Simulation summary

Calculations on a single Mo adatom at a B step (with a triangular microfacet) of Cu(111) with transition-state theory on RPBE with r2SCAN+rVV10's prefactor (remark: the same calculation in r2SCAN+rVV10 missed its lab check on barriers; the adatom is metastable, as it's lower once it enters or rearranges the surface; the prefactor is assumed, and may be tenfold off) yield a rate per path of descending the step by exchange (25 °C) of 2e+10 s⁻¹ and a rate per path of descending the step by exchange (100 °C) of 4.2e+10 s⁻¹.